Q: What does PET-OMat-S (machine-learned potential) give for V3Al2N in P4132?
A: The lowest optical phonon at the zone centre (negative if imaginary) is 154.4 cm⁻¹.

Q: What does PBE+D3(BJ) give for Sn₃S₅Se in #156?
A: The lowest optical phonon at the zone centre (negative if imaginary) is 23.42 cm⁻¹.

Q: What does SevenNet-0 (machine-learned potential) give for Hf₂P in #189?
A: The lowest optical phonon at the zone centre (negative if imaginary) is 52.07 cm⁻¹.

Q: What does r2SCAN+rVV10 give for In₄TeSe₂S in #156?
A: The lowest optical phonon at the zone centre (negative if imaginary) is 17.88 cm⁻¹.

Task: estimate the PET-MAD-S 1.6 (machine-learned potential) result for W₃Ta₅ in #10.
Answer: lowest optical phonon at the zone centre (negative if imaginary) 101.0 cm⁻¹

Q: What does DFT-PBEsol give for ordered Mg₀.₅Zn₀.₅O in #26 (uniaxial [100] strain of +2%)?
A: The lowest optical phonon at the zone centre (negative if imaginary) is 99.48 cm⁻¹, the mean electronic relative permittivity is 3.781 and the long-wavelength refractive index (mean over directions) is 1.944.

Q: What does DFT-r2SCAN give for BiCrO₃ (bismuth chromite) in #155?
A: The lowest optical phonon at the zone centre (negative if imaginary) is 86.53 cm⁻¹.

Task: estimate the EAM (force field) result for L10 NiPt.
Answer: lowest optical phonon at the zone centre (negative if imaginary) 166.8 cm⁻¹

Q: What does rigid-ion Morse (force field) give for CoAl2O4 in Fd-3m (+3.6% biaxial strain in the (001) plane)?
A: The lowest optical phonon at the zone centre (negative if imaginary) is 174.7 cm⁻¹.

Task: estimate the PET-OMat-S (machine-learned potential) result for Cr₆AlSiC₄ in #187.
Answer: lowest optical phonon at the zone centre (negative if imaginary) 69.91 cm⁻¹

Task: estimate the DFT-PBEsol result for CsMgF₃ (cesium magnesium fluoride) in #221 ((001) biaxial strain, ε_∥ = +2.4%, ε_⊥ = 0).
Answer: lowest optical phonon at the zone centre (negative if imaginary) 136.7 cm⁻¹, mean electronic relative permittivity 2.449, long-wavelength refractive index (mean over directions) 1.565 and birefringence (extraordinary less ordinary index) 0.000

Task: estimate the SevenNet-l3i5+D3(BJ) (machine-learned potential) result for ScCu₂GaO₄ in #164 (lattice fixed to that of ScCu₂InO₄).
Answer: lowest optical phonon at the zone centre (negative if imaginary) 57.23 cm⁻¹

Task: estimate the PBE+D3(BJ) result for ordered Hf₀.₅Zr₀.₅Se₂ in #164 ((0001) biaxial strain, ε_∥ = +2.25%, ε_⊥ = 0).
Answer: lowest optical phonon at the zone centre (negative if imaginary) 23.98 cm⁻¹

Q: What does PET-OMat-S (machine-learned potential) give for NiCu₂AuSn₂ in #107?
A: The lowest optical phonon at the zone centre (negative if imaginary) is 62.63 cm⁻¹.

Task: estimate the SevenNet-0 (machine-learned potential) result for AlTaSe4 in I41md.
Answer: lowest optical phonon at the zone centre (negative if imaginary) -38.16 cm⁻¹

Q: What does PET-OMat-S (machine-learned potential) give for GeSb₂S₂Te₂ in #119?
A: The lowest optical phonon at the zone centre (negative if imaginary) is -184.4 cm⁻¹.

Q: What does PBE+D3(BJ) give for Hf2ZrSSe5 in P3m1 (+1.6% biaxial strain in the (0001) plane, other dimensions held)?
A: The lowest optical phonon at the zone centre (negative if imaginary) is 18.85 cm⁻¹.

Q: What does DFT-r2SCAN give for AuCu3-type ThSn₃ in #221?
A: The lowest optical phonon at the zone centre (negative if imaginary) is 71.10 cm⁻¹.

Q: What does GFN1-xTB (tight binding) give for zinc-blende Si₀.₅Ge₀.₅ ((110) biaxial strain, ε_∥ = +2.4%, ε_⊥ = 0)?
A: The lowest optical phonon at the zone centre (negative if imaginary) is 294.6 cm⁻¹.

In the lab, unstrained SiO2 (α-quartz, P3121) shows an electronic permittivity of 2.4.
Q: What does DFT-PBE give for quartz (silicon dioxide) in #154 (+0.8% (0001) biaxial strain)?
A: The lowest optical phonon at the zone centre (negative if imaginary) is 110.3 cm⁻¹ and the mean electronic relative permittivity is 2.401.

Task: estimate the optB88-vdW result for wurtzite cadmium selenide in #186 (uniaxial [0001] strain of +1.5%).
Answer: lowest optical phonon at the zone centre (negative if imaginary) 29.56 cm⁻¹

Q: What does DFT-PBEsol give for LaYTe₃ in #156?
A: The lowest optical phonon at the zone centre (negative if imaginary) is 57.62 cm⁻¹.

Task: estimate the MACE-MPA-0+D3(BJ) (machine-learned potential) result for Sn2CSiO8 in C2 (remark: doubtful: it relaxed to a cell whose proportions differ from the given one's by over 8%).
Answer: lowest optical phonon at the zone centre (negative if imaginary) 80.93 cm⁻¹

Measurements on unstrained K2SiF6 (I1_1 type, Fm-3m) find a refractive index of 1.3391 (at 589 nm).
Task: estimate the DFT-PBE result for hieratite (potassium silicofluoride) (+1% (001) biaxial strain).
Answer: lowest optical phonon at the zone centre (negative if imaginary) 10.98 cm⁻¹, mean electronic relative permittivity 1.844, long-wavelength refractive index (mean over directions) 1.358 and birefringence (extraordinary less ordinary index) -0.001

Q: What does MACE-MPA-0 (machine-learned potential) give for ordered Ta₁.₅Nb₀.₅Se₅ in #8?
A: The lowest optical phonon at the zone centre (negative if imaginary) is -46.62 cm⁻¹.

Task: estimate the PET-MAD-S 1.6 (machine-learned potential) result for GaBP₂ in #160.
Answer: lowest optical phonon at the zone centre (negative if imaginary) 134.4 cm⁻¹

Q: What does PET-OMAD-S (machine-learned potential) give for cubic molybdic oxide (lattice fixed to that of ReO₃)?
A: The lowest optical phonon at the zone centre (negative if imaginary) is -242.5 cm⁻¹.

Q: What does DFT (LDA) give for 2H-silicon carbide in #186 (-1.5% strain along the [0001] axis, no transverse cell relaxation)?
A: The lowest optical phonon at the zone centre (negative if imaginary) is 263.7 cm⁻¹.

Task: estimate the PET-OMat-S (machine-learned potential) result for IrCuNiAl₃ in #99.
Answer: lowest optical phonon at the zone centre (negative if imaginary) 99.36 cm⁻¹

Q: What does DFT (LDA) give for MoSeTe in #187 (-3% (0001) biaxial strain)?
A: The lowest optical phonon at the zone centre (negative if imaginary) is 29.47 cm⁻¹.

Task: estimate the PBE+D3 result for GeSSe in P3m1 (-0.5% uniaxial strain along [1-100]).
Answer: lowest optical phonon at the zone centre (negative if imaginary) 142.2 cm⁻¹

Q: What does DFT-PBEsol give for ScCuOTe in #25 (+1% (001) biaxial strain)?
A: The lowest optical phonon at the zone centre (negative if imaginary) is 59.89 cm⁻¹.